DFT results

compound & space group & system & method & magnetic moment [μB per atom] \\
\hline
tetragonal Nb1 O6 Ru1 Sr2 & I4/m & -4.5% (001) biaxial strain & DFT (PBE) & 0.1 \\